TiAl3 in I4/mmm, Co migration by the vacancy mechanism, on Al's site, paired with a vacancy of Al by r²SCAN (remark: not checked against measurements; the host rearranges differently round the pair and the lone vacancy) → solute-vacancy binding energy (positive if they attract) 0.25 eV